First-principles data

formula	symmetry	case	theory	substitutional energy [eV]
BaBiO$_3$	R3, rhombohedral	Sn replacing Bi (site 2 of 2), 1/8 substitution	DFT-PBEsol	-1.53